Simulation summary

[PBEsol on r²SCAN geometries] NbAl₃ (I4/mmm), dissolved Ag, rich limits set by the pure elements or spontaneous vacancies, ignoring other compounds (remark: the same calculation in r2SCAN missed its lab check): activation energy for Al-vacancy-mediated diffusion at equilibrium under Nb-rich conditions, referenced to the most stable site = 3.37 eV, equilibrium activation energy for diffusion by the Al vacancy mechanism, relative to its most stable site (Al-rich limit) = 4.18 eV
[RPBE on r²SCAN geometries] ScAl (Pm3̄m), dissolved Cu, rich limits set by the pure elements or spontaneous vacancies, ignoring other compounds (remark: the same calculation in r2SCAN missed its lab check; this route is in doubt): activation energy for Al-vacancy-mediated diffusion at equilibrium under Sc-rich conditions, referenced to the most stable site = 2.81 eV, equilibrium activation energy for diffusion by the Al vacancy mechanism, relative to its most stable site (Al-rich limit) = 4.12 eV
[DFT (r2SCAN)] PtAl₂ (Fm3̄m), dissolved Os, rich limits set by the pure elements or spontaneous vacancies, ignoring other compounds (remark: this method missed its lab check): activation energy for Al-vacancy-mediated diffusion at equilibrium under Pt-rich conditions, referenced to the most stable site = 2.75 eV, equilibrium activation energy for diffusion by the Al vacancy mechanism, relative to its most stable site (Al-rich limit) = 7.54 eV
[RPBE on r²SCAN geometries] RhAl (Pm3̄m), dissolved In, rich limits set by the pure elements or spontaneous vacancies, ignoring other compounds (remark: the same calculation in r2SCAN missed its lab check): activation energy for Al-vacancy-mediated diffusion at equilibrium under Rh-rich conditions, referenced to the most stable site = 1.77 eV, equilibrium activation energy for diffusion by the Al vacancy mechanism, relative to its most stable site (Al-rich limit) = 3.35 eV